{"formula": "a-HfO2 surface, OH coverage 6.7 nm⁻²", "case": "reaction O-H* + O-HfCl3* → (O)2HfCl2* + HCl (later ligand exchange; following O-H* + HfCl4 → O-HfCl3* + HCl; the grafted Hf is bonded to one O and one OH of the surface), lateral cell area of 1.19 nm²", "xc": "r2SCAN+rVV10", "remark": "may be largely strain; one patch of a glass that a learned potential made", "difference in zero-point energy between the separated products and the reactant state (products minus reactant) [eV]": -0.13}
{"formula": "Ge(111), with one H on each top Ge atom", "case": "etch step (*Ge)SiHF2 → *GeF + SiHF(g) (SiHF leaving), 1.25 nm² cell", "xc": "r2SCAN+rVV10", "zero point correction to the reaction energy (separated products) [eV]": -0.14}